AuScSnSe3 [Pnma] was studied in r²SCAN+rVV10, where its shortest Au–Se bond length equals 2.42 Å, its shortest Sc–Se bond length equals 2.69 Å and its shortest Sn–Se bond length equals 2.78 Å.
Within r²SCAN+U, BaSrMnO4 [I4mm] is found to have a shortest Mn–O bond length of 1.92 Å, a shortest Sr–O bond length of 2.60 Å and a shortest Ba–O bond length of 2.62 Å.
Within DFT-r2SCAN, Sm<sub>3</sub>Ni<sub>6</sub>Ga<sub>2</sub> [Im-3m, #229] is found to have a shortest Ni–Ga bond length of 2.48 Å and a shortest Sm–Ni bond length of 2.79 Å.
Within DFT-r2SCAN, ErYO<sub>2</sub>Se [P3m1, #156] is found to have a shortest Er–O bond length of 2.24 Å, a shortest Y–O bond length of 2.27 Å and a shortest Er–Se bond length of 2.95 Å.
Within DFT-r2SCAN, Hf<sub>4</sub>Ir<sub>7</sub>Ga<sub>6</sub> [Im-3m, #229] is found to have a shortest Ir–Ga bond length of 2.50 Å and a shortest Hf–Ir bond length of 2.88 Å.
Within DFT-r2SCAN, Fe<sub>2</sub>Pd<sub>8</sub>In [C2/m, #12] is found to have a shortest Fe–Pd bond length of 2.60 Å and a shortest Pd–In bond length of 2.71 Å.
Within r²SCAN+rVV10, C<sub>24</sub>H<sub>30</sub>N<sub>8</sub>NiO<sub>12</sub> [P-1, #2] is found to have a shortest N–H bond length of 1.02 Å, a shortest C–H bond length of 1.08 Å, a shortest O–N bond length of 1.22 Å, a shortest C–O bond length of 1.25 Å, a C–C nearest-neighbor distance of 1.39 Å and a shortest Ni–N bond length of 2.03 Å.
YZrSe<sub>3</sub> [C2, #5] was studied in r²SCAN+rVV10, where its shortest Zr–Se bond length equals 2.70 Å and its shortest Y–Se bond length equals 2.79 Å.
Within DFT-r2SCAN, IrPdSi [Pnma] is found to have a shortest Ir–Si bond length of 2.34 Å and a shortest Pd–Si bond length of 2.47 Å.
Cs2Pb2USe6 [C2/m, #12] was studied in r²SCAN+rVV10, where its shortest U–Se bond length equals 2.69 Å, its shortest Pb–Se bond length equals 3.03 Å and its shortest Cs–Se bond length equals 3.57 Å.
Within DFT-r2SCAN, Ba<sub>2</sub>TiVS<sub>6</sub> [C2/m, #12] is found to have a shortest V–S bond length of 2.15 Å, a shortest Ti–S bond length of 2.25 Å and a shortest Ba–S bond length of 3.14 Å.
Within DFT-r2SCAN, CaIrIn<sub>2</sub>Ga<sub>2</sub> [Pmma, #51] is found to have a shortest Ir–Ga bond length of 2.39 Å, a shortest Ir–In bond length of 2.81 Å and a shortest Ca–Ga bond length of 3.10 Å.